1. triclinic AgSb2F12 (P-1), two-dimensional structure, 2-layer slab: DFT (LDA) N(E) within ~0.2 eV of E_F 0.367 states/eV per atom
2. MnFeGe (Pnma), (100) surface, 12.8 Å film: DFT (PBEsol) N(E) within ~0.2 eV of E_F 0.645 states/eV per atom, spin polarization around the Fermi energy -29.81 %, largest atomic spin magnetic moment 3.327 μ_B